{"compound": "RbMgAuTe2", "space_group": "C2/m", "system": "neutral Rb antisite on the Au site (RbAu), 30-atom cell, μ_i = μ_i(pure element)", "method": "r²SCAN", "formation energy E_f [eV]": -1.23}